| Formula | Space group | Case | Method | Result |
|---|---|---|---|---|
| GaAg$_{2}$Cs$_{3}$S$_{4}$ | P2$_{1}$/c | temperature: 300 | r2SCAN+rVV10 | r2SCAN Boltzmann-transport lattice thermal conductivity κ$_{l}$ along the best-conducting direction at 300 K 0.31 W m-1 K-1; isotope-pure κ$_{ph}$ at T = 300 K, averaged over directions (BTE, r2SCAN) 0.28 W m-1 K-1; 4ph scattering rate Γ$_{4ph}$ normalised by the total rate for heat-carrying modes at 300 K (BTE with r2SCAN force constants) 27.5 %; thermal-conductivity-weighted median phonon mean free path at 300 K from r2SCAN BTE calculations 8.2 nm; κ$_{lat}$ along the a axis at 300 K from the phonon Boltzmann equation in r2SCAN 0.28 W m-1 K-1; b-axis κ$_{l}$ at T = 300 K obtained by solving the BTE with the r²SCAN functional 0.31 W m-1 K-1 |
| GaAl2P3 | R3m | temperature: 300, grain: 20 | r2SCAN+rVV10 | r2SCAN Boltzmann-transport lattice thermal conductivity κ$_{l}$ along the best-conducting direction at 300 K 60.34 W m-1 K-1; isotope-pure κ$_{ph}$ at T = 300 K, averaged over directions (BTE, r2SCAN) 53.94 W m-1 K-1; 4ph scattering rate Γ$_{4ph}$ normalised by the total rate for heat-carrying modes at 300 K (BTE with r2SCAN force constants) 6.7 %; thermal-conductivity-weighted median phonon mean free path at 300 K from r2SCAN BTE calculations 284.4 nm; κ$_{lat}$ along the a axis at 300 K from the phonon Boltzmann equation in r2SCAN 60.34 W m-1 K-1; b-axis κ$_{l}$ at T = 300 K obtained by solving the BTE with the r²SCAN functional 60.34 W m-1 K-1 |
| Ba3CeSe7 | Imm2 | - | r2SCAN+rVV10 | r2SCAN Boltzmann-transport lattice thermal conductivity κ$_{l}$ along the best-conducting direction at 300 K 1.65 W m-1 K-1 |
| GaKSb$_{4}$ | Pnma | temperature: 300 | r2SCAN+rVV10 | r2SCAN Boltzmann-transport lattice thermal conductivity κ$_{l}$ along the best-conducting direction at 300 K 3.46 W m-1 K-1; isotope-pure κ$_{ph}$ at T = 300 K, averaged over directions (BTE, r2SCAN) 1.65 W m-1 K-1; 4ph scattering rate Γ$_{4ph}$ normalised by the total rate for heat-carrying modes at 300 K (BTE with r2SCAN force constants) 11.1 %; thermal-conductivity-weighted median phonon mean free path at 300 K from r2SCAN BTE calculations 18.0 nm; κ$_{lat}$ along the a axis at 300 K from the phonon Boltzmann equation in r2SCAN 0.75 W m-1 K-1; b-axis κ$_{l}$ at T = 300 K obtained by solving the BTE with the r²SCAN functional 3.46 W m-1 K-1 |
| Ti$_{3}$Hf$_{2}$GeO$_{12}$ | P$\bar{1}$ | temperature: 300 | DFT-r2SCAN | r2SCAN Boltzmann-transport lattice thermal conductivity κ$_{l}$ along the best-conducting direction at 300 K 3.61 W m-1 K-1; isotope-pure κ$_{ph}$ at T = 300 K, averaged over directions (BTE, r2SCAN) 2.79 W m-1 K-1; 4ph scattering rate Γ$_{4ph}$ normalised by the total rate for heat-carrying modes at 300 K (BTE with r2SCAN force constants) 7.0 %; thermal-conductivity-weighted median phonon mean free path at 300 K from r2SCAN BTE calculations 9.9 nm; κ$_{lat}$ along the a axis at 300 K from the phonon Boltzmann equation in r2SCAN 2.29 W m-1 K-1; b-axis κ$_{l}$ at T = 300 K obtained by solving the BTE with the r²SCAN functional 3.60 W m-1 K-1 |
| Bi4Ta9Nb3S24 | P-62m | temperature: 300 | DFT-r2SCAN | r2SCAN Boltzmann-transport lattice thermal conductivity κ$_{l}$ along the best-conducting direction at 300 K 9.45 W m-1 K-1; isotope-pure κ$_{ph}$ at T = 300 K, averaged over directions (BTE, r2SCAN) 6.99 W m-1 K-1; 4ph scattering rate Γ$_{4ph}$ normalised by the total rate for heat-carrying modes at 300 K (BTE with r2SCAN force constants) 10.1 %; thermal-conductivity-weighted median phonon mean free path at 300 K from r2SCAN BTE calculations 44.1 nm; κ$_{lat}$ along the a axis at 300 K from the phonon Boltzmann equation in r2SCAN 9.45 W m-1 K-1; b-axis κ$_{l}$ at T = 300 K obtained by solving the BTE with the r²SCAN functional 9.45 W m-1 K-1 |
| InAl3As4 | R3m | temperature: 300 | r2SCAN+rVV10 | r2SCAN Boltzmann-transport lattice thermal conductivity κ$_{l}$ along the best-conducting direction at 300 K 32.69 W m-1 K-1; isotope-pure κ$_{ph}$ at T = 300 K, averaged over directions (BTE, r2SCAN) 26.51 W m-1 K-1; 4ph scattering rate Γ$_{4ph}$ normalised by the total rate for heat-carrying modes at 300 K (BTE with r2SCAN force constants) 15.3 %; thermal-conductivity-weighted median phonon mean free path at 300 K from r2SCAN BTE calculations 136.2 nm; κ$_{lat}$ along the a axis at 300 K from the phonon Boltzmann equation in r2SCAN 32.69 W m-1 K-1; b-axis κ$_{l}$ at T = 300 K obtained by solving the BTE with the r²SCAN functional 32.69 W m-1 K-1 |
| Al$_{2}$NdLaO$_{6}$ | R32 | temperature: 300 | DFT-r2SCAN | r2SCAN Boltzmann-transport lattice thermal conductivity κ$_{l}$ along the best-conducting direction at 300 K 8.43 W m-1 K-1; isotope-pure κ$_{ph}$ at T = 300 K, averaged over directions (BTE, r2SCAN) 6.94 W m-1 K-1; 4ph scattering rate Γ$_{4ph}$ normalised by the total rate for heat-carrying modes at 300 K (BTE with r2SCAN force constants) 13.0 %; thermal-conductivity-weighted median phonon mean free path at 300 K from r2SCAN BTE calculations 3.3 nm; κ$_{lat}$ along the a axis at 300 K from the phonon Boltzmann equation in r2SCAN 6.16 W m-1 K-1; b-axis κ$_{l}$ at T = 300 K obtained by solving the BTE with the r²SCAN functional 6.16 W m-1 K-1 |